First-principles data

D019 Ti3In in P63/mmc, (10-10) surface, 5.1 Å film | HSE06 hybrid DFT | work function Φ: 3.93 eV
ZrPdAg in I4mm | PET-OMAD-S (machine-learned potential) | volume per atom: 17.5 Å3/atom